DFT results

formula; space group; case; functional; remark; result
Ti2N; P42/mnm; Re migration by the interstitial mechanism; r2SCAN; "not checked against measurements; a lower, disordered structure isn't counted"; "migration barrier (along [001]) 0.25 eV; migration barrier (in all three dimensions) 1.03 eV; solution energy at the highest saddle (against bulk Re) 6.28 eV"
a-Ga-Zn-O (cation ratio Ga:Zn = 5:1); -; "O atom (bonded to 2 Ga and 2 Zn; to 2 Ga and 1 Zn without the defect; 3.51 Å from the defect) at an O vacancy holding one H (charge +1; as H on metal; the missing O was bonded to 3 Ga; nearest metals Ga at 1.8 Å, Ga at 1.8 Å, Ga at 2.0 Å, Zn at 2.9 Å and Ga at 3.0 Å)"; LAK on r2SCAN geometries; "such values missed their lab check; a learned potential made the glass"; quadrupole coupling C_Q of ¹⁷O 3.83 MHz
cleavage of HCOOH* into HCOO* and H* on the (10-15) face of ruthenium predosed with 1.2 chd per square nanometre; -; 1.69 nm² cell, chd: 1,3-cyclohexadiene; harmonic transition-state theory on r2SCAN+rVV10//rev-vdW-DF2; "the same calculation in rev-vdW-DF2 missed its lab check on clean surfaces' barriers; any barrier to entering the layer is left out"; log10 of the reaction probability per collision from the gas (300 °C, if the layer doesn't block it) 0.0
HfAl2O5 glass; -; one Ar atom, at the limiting aperture of a single model cell, centered 1.09 Å from the closest atom of the undeformed glass, with a nearest contact of 2.43 Å from diffusant Ar to network O; r2SCAN on r2SCAN+rVV10 geometries; "not checked against measurements; a learned potential made the glass; bonds of the glass change; one of the path's saddles is unconfirmed, so the barrier may be too low"; "barrier to permeation (highest point of the easiest path through the glass, relative to the free gas) 5.85 eV; barrier to diffusion (highest point of the easiest path through the glass, relative to the lowest site) 3.69 eV"
(0001)-oriented α-Al2O3 with a hydroxylated surface (15.3 bridging OH sites/nm²); -; "band of the bend of OH bonded to two Al (the 6th highest in wavenumber of 7 such; 3 modes per cell) at the reacting site before the step O-H* + (O)2MoF4* → (O)3MoF3* + HF (earlier: MoF6 binds at O-H and loses F as HF, then the grafted group loses F as HF to another O-H), computational cell 1.4 nm² in area"; r2SCAN+rVV10; "such values missed their lab check in r2SCAN+rVV10; less sure, as it couples to atoms that were held"; "harmonic wavenumber of the band's lowest mode 657 cm-1; harmonic wavenumber of the band's highest mode 705 cm-1; harmonic wavenumber (as seen by a field normal to the surface) 664 cm-1; harmonic wavenumber (as seen by a field parallel to the surface) 694 cm-1"
amorphous In-Ga-Zn oxide (In:Ga:Zn = 5:1:6); -; "O atom (bonded to 3 In; 3.25 Å from the defect) at an O vacancy holding one H (charge -1; as H on metal; the missing O was bonded to 2 In and 1 Ga; nearest metals Ga at 1.6 Å, In at 1.7 Å, In at 2.4 Å, Zn at 3.3 Å and Zn at 3.7 Å)"; r2SCAN; "such values missed their lab check; a learned potential made the glass; it may ionize in a larger cell; metals trap two of the electrons, and in HSE06 such forms are almost never as stable as charge +1"; "quadrupole coupling C_Q of ¹⁷O 4.37 MHz; field-gradient asymmetry η 0.42"
V_Al with added H near the a-Al2O3/a-InGaZnO4 interface; -; 1.8 Å from interface 1 on the amorphous Al2O3 side; HSE06; "one site in one model; includes a wider rearrangement of the stack; the passivant doesn't stay bonded at the defect; its depth differs with its charge; not checked against measurements"; binding energy (positive if bound) relative to interstitial H 5.2 Å into the amorphous Al2O3 (Fermi level at mid-gap of amorphous InGaZnO4) 1.29 eV
trisilylamine adsorbed on GaN(0001), with NH2 on three in four of the top Ga atoms and NH3 on the rest; -; associative (non-dissociative) adsorption at 0.95 nm⁻²; rev-vdW-DF2//r2SCAN+rVV10; "not checked against measurements; the slab has an unscreened polarization field"; adsorption energy (negative if bound) -0.44 eV
titanium disilicide (TiSi2); Fddd, no. 70; Ar_{i}, most stable configuration, Ar on the site of a displaced Si atom, 5 Ti and 10 Si neighboring Ar, host Si left off lattice positions; r2SCAN; -; "Bader charge of Ar -0.23 e; Bader volume of Ar 15.8 Å³"
single Mn adatom at a close-packed step of Ni(100); -; -; RPBE; the same calculation in r2SCAN+rVV10 missed its lab check on metal adatoms; adsorption energy at the step's foot, from the free atom (negative if bound) -3.576 eV
reaction Si3H8* → SiH3SiH2* + SiH3* on the Ru/Si termination of CsCl-type RuSi(110) precovered by Si at 14.4 per nm²; -; slab area 0.97 × 10⁻¹⁴ cm² per cell; RPBE//rev-vdW-DF2; "the clean surface was searched harder than the layer; it binds differently on the clean surface"; energy of the transition state less that on the clean surface, both relative to the gas 2.85 eV
Al,P-codoped polar orthorhombic Hf0.5Zr0.5O2 (Pca2₁) with 3.12% Al and 3.12% P on the cation sites; -; zero stress, single Hf15Zr15AlPO64 SQS cell, homogeneous polarization switching with polar and spacer layers interchanged; r2SCAN+rVV10; "not checked against measurements; the band's highest image may be no saddle; another path to the same state is lower"; switching barrier 85.0 meV per formula unit
polar Pca2_1 ZrO2(111) slab between the (0001) faces of two cobalt electrodes shorted together; -; 6 cation planes thick, hcp Co strained to fit the film, abrupt single-domain model, polarization counted from cubic fluorite, planes counted from the interface that the polarization points away from; r2SCAN+rVV10; "not checked against measurements; an electrode reconstructed"; "out-of-plane polar cation-anion offset in cation plane 1 0.16 Å; out-of-plane polar cation-anion offset in cation plane 2 0.17 Å; out-of-plane polar cation-anion offset in cation plane 3 0.17 Å; out-of-plane polar cation-anion offset in cation plane 4 0.17 Å; out-of-plane polar cation-anion offset in cation plane 5 0.17 Å; out-of-plane polar cation-anion offset in cation plane 6 0.18 Å"
bare Ta(110); -; ordered monolayer of the sulfonic acid C10H5F17O3S (R-SO3H → RSO3* + ½ H2, R = 1H,1H,2H,2H-perfluorodecyl), 2.61 molecules per nm², 1 per cell; rev-vdW-DF2; this kind of calculation missed its lab check; monolayer thickness (from the uncoated surface's top atom to the molecules', not counting H) 12.9 Å
Si3H8* → SiH3SiH2* + SiH3* step on Si-terminated tetragonal-phase MoSi2(112) at a N(CH3)2 pre-coverage of 4.0 nm⁻²; -; slab area 1.24 × 10⁻¹⁴ cm² per cell; RPBE//rev-vdW-DF2; only an estimate, as no saddle converged; "energy of the transition state relative to the gas-phase reactant 2.81 eV; energy of the transition state less that on the clean surface, both relative to the gas 1.78 eV"
As2Se3 glass; -; reaction As-Se + NH3 → As-NH2 + H-Se of one molecule with one As-Se bond, one bond chosen as representative, 2.41 Å long, coordination 3 Se at the attacked As and 2 As at the leaving Se, angle at that Se 94°; transition-state theory on r2SCAN+rVV10; "not checked against measurements; a learned potential made the glass; other bonds change too; may be several orders of magnitude too high; a higher saddle may lie on the way; no tunnelling or back reaction"; log10 of the rate per bond in s⁻¹ (in equilibrium with the gas at 1 bar, 25 °C) -17.8
tantalum mononitride (TaN); P-6m2, no. 187; S diffusing interstitially, stable site: S in place of N, N pushed out, fastest path inside the (001) plane, 1 bar partial pressure of S2, dilute, no compound forming; r2SCAN+rVV10 + harmonic transition-state theory on rescaled r2SCAN geometries and vibrations; "not checked against measurements; the small cell strains the interstitial, raising its energy; the small cell strains the saddle, raising its energy; a lower path may have been missed"; "log10 of the permeability in atoms/(m s) (100 °C) -131.8; log10 of the permeability in atoms/(m s) (400 °C) -65.4; log10 of the permeability in atoms/(m s) (800 °C) -34.6"
tetragonal (P42/nmc) Hf0.75Zr0.25O2 with Ba on 6.25% of the cation sites and compensating vacancies on 3.12% of the O sites; -; stress-free, one quasi-random Hf23Zr7Ba2O62 cell; r2SCAN+rVV10; the tetragonal cell is distorted, and is tetragonal only on average; "effective coordination number of Ba 7.4; mean bond length of Ba 2.609 Å; effective coordination number of Hf 6.6; mean bond length of Hf 2.137 Å; effective coordination number of Zr 6.5; mean bond length of Zr 2.138 Å"
unmodified RuAl (110) surface; -; ordered monolayer of the phosphonic acid C6H6F9O3P (R-PO(OH)2 → RPO3H* + ½ H2, R = 1H,1H,2H,2H-perfluorohexyl), surface density 2.28 molecules per nm², 2 in each cell; rev-vdW-DF2; "this kind of calculation missed its lab check; r2SCAN+rVV10's magnetism here may be an artefact"; monolayer thickness (from the uncoated surface's top atom to the molecules', not counting H) 7.7 Å
GaN (P63mc) with B on 2.78% of the Ga sites (1.2×10²¹ cm⁻³); -; periodic array of neutral dopants, at the undoped r2SCAN lattice, no spin-orbit coupling; TASK on r2SCAN geometries; not checked against measurements; dopant scattering potential for electrons (rms matrix element times cell volume, between states 0.61 Å⁻¹ apart and 1.21 eV from the band edge) 41 eV Å³
wurtzite-type Al0.67Sc0.33N(0001) capacitor with Ti-terminated TiN(111) electrodes at zero bias; -; 8 cation planes thick, ordered alloy with zigzag chains of the rarer cation, rock-salt TiN strained to fit the film, single domain, with Y in place of all the outermost cations at its top interface, polarized toward the top interface, planes counted from the interface that the polarization points away from; r2SCAN+rVV10; "not checked against measurements; the electrode is strained by up to 5.6%; an interface reacted"; "density of states at the Fermi level in cation plane 7 0.022 per eV per cation; density of states at the Fermi level in cation plane 8 0.28 per eV per cation"
pristine β-Ga2O3(010); -; etch step Cl2(g) → Cl (on 1 O) + Cl (on 2 Ga), with the surface's O-Ga formed (Cl2 breaking its Cl-Cl bond), simulation box with 1.37 nm² in-plane area; transition-state theory on rev-vdW-DF2//r2SCAN+rVV10; "not checked against measurements; the surface is metastable, as it has a lower form"; "log10 of the rate constant of crossing the barrier in s⁻¹ (from the adsorbed state, 25 °C) 10.5; log10 of the rate constant of crossing the barrier in s⁻¹ (from the adsorbed state, 250 °C) 11.2; log10 of the rate constant of crossing the barrier in s⁻¹ (from the adsorbed state, 600 °C) 11.5"
InP; F-43m; interstitial H at the In core of the Lomer edge dislocation, Burgers vector 1/2⟨110⟩, line along ⟨110⟩, glide plane (001), core structure: 5/7 ring, one defect per 16.7 Å of line; r2SCAN; the crystal between the cell's cores is strongly sheared; "distance from H to its nearest atom (in the bulk, charge +1) 1.42 Å; Löwdin charge of H (in the bulk, charge +1) -0.02 e"
second transition state (TS2) in the mechanism by which H3PO4 cleaves the Si–O bond of Si(OSiH3)F2-OSiH3 (a cluster representing SiO2) in water; -; "6 further explicit waters, etchant at 1 mol/L, associative path; at this point: 3 H transfers"; ωB97M-V/SMD//B3LYP-D4; -; "Si-O Wiberg bond order (bond to the leaving group) 0.48; intrinsic atomic orbital charge on the central Si 1.96 e; intrinsic atomic orbital charge on the leaving O -0.94 e"